Simulation summary

Calculations on yttrium gallium garnet (Y₃Ga₅O₁₂) with HSE06 yield a formation energy of -2.68 eV/atom.
Calculations on Sr₃Ga₂P₄ (Pnnm) with r2SCAN+rVV10 yield a formation energy of -1.03 eV/atom.
With r²SCAN, we obtain for Y₆SbO₁₂ (R3̄) a formation energy of -3.38 eV/atom.
Calculations on LiBC₄N₄ (lithium tetracyanoborate) (P4̄3m) with r2SCAN+rVV10 yield a formation energy of -0.02 eV/atom.
With optB86b-vdW, we obtain for La₂NBr₂F (Ibam) a formation energy of -2.59 eV/atom.
Experiment gives Ba3(PO4)2 (R-3m) a formation enthalpy of -998 kcal/mol, or -3.329 eV/atom (298 K). With r²SCAN, we obtain for mazorite (barium phosphate) a formation energy of -3.15 eV/atom.
Calculations on RbAl(SeO₄)₂ (P3̄m1) with r2SCAN+rVV10 yield a formation energy of -1.48 eV/atom.
In experiments on Ir2S3 (Pbcn), the formation enthalpy is -234 kJ/mol. With r2SCAN+rVV10, we obtain for Ir₂S₃ (iridium(III) sulfide) (Pbcn) a formation energy of -0.52 eV/atom.
Calculations on HfNiGe (Pnma) with r²SCAN yield a formation energy of -0.77 eV/atom.
Calculations on Pd₃S₄ (R3̄m) with optB86b-vdW yield a formation energy of -0.23 eV/atom.
With r2SCAN0, we obtain for Sr₃SiO₅ (tristrontium silicate) (I4/mcm) a formation energy of -3.24 eV/atom.
With r²SCAN, we obtain for InRhO₃ perovskite a formation energy of -1.33 eV/atom.